Simulation summary

TlInAsBr in Fmmm (+2% biaxial strain in the (100) plane) was studied in GGA-PBEsol, where its density of states at the Fermi level equals 0.174 states/eV per atom, its energy relative to the unstrained cell equals 1.900 meV/atom and its mean in-plane stress, positive in tension equals 0.733 GPa.

LiAuSb in P4/nmm was studied in r2SCAN+rVV10, where its density of states at the Fermi level equals 0.453 states/eV per atom.